Computed values

With HSE06, we obtain for cubic Ta$_2$WIr in Fm$\bar{3}$m a compression modulus of 283 GPa.
Calculations on trigonal Ta$_2$PtAl$_3$ in P3m1 with r2SCAN-L yield a volume per atom of 16.5 Å³ per atom.
With LDA, we obtain for Li7TaO6 in R3 (-2.4% biaxial strain in the (0001) plane) a calculated band gap E$_g$ of 4.48 eV.
With r2SCAN, we obtain for hexagonal Zr$_2$AgAuZn$_2$ in P$\bar{6}$m2 (under 5 GPa) a volume per atom of 17.0 Å³ per atom.